* transition state of the gas-phase protolysis MoCp2Cl2 + HI → MoCpCl2I + CpH, elementary reaction 1 of 2 in the spin-singlet route: ωB97X-D3(BJ) distance between the H and C atoms that become bonded in the reaction 1.36 Å, Mayer bond order of the new H–C bond made by the reaction 0.43
* transition state of the gas-phase protolysis RuCp2 + PH3 → Ru(PH2)Cp + CpH, on the singlet potential energy surface: ωB97X-D3(BJ) r(H–C) for the bond being formed 1.40 Å, MBO(H···C) for the bond being formed 0.46
* W(CH3)4(OH)2···H2O precursor complex on the gas-phase protolysis pathway to W(CH3)3(OH)3 + CH4, 2S+1 = 1: ωB97X-D3(BJ) distance between the H and C atoms that become bonded in the reaction 2.90 Å, Mayer bond order of the new H–C bond made by the reaction 0.00
* product complex of the gas-phase reaction CoCp2 + C6H5OH → Co(OC6H5)Cp + CpH, doublet; second reactant: a molecular model of a phenolic hydroxyl; surface modeled: an oxidised carbon mask, or a resist: ωB97X-D3(BJ) distance between the H and C atoms that become bonded in the reaction 1.10 Å, Mayer bond order of the new H–C bond made by the reaction 0.92